Simulation summary

Q: What does SevenNet-0 (machine-learned potential) give for a neutral nitrogen vacancy (site 2 of 4) in trigonal ordered In0.25Ga0.75N [P3m1] (vs. pure elements, 32 atoms/cell)?
A: The defect formation energy is 3.8 eV.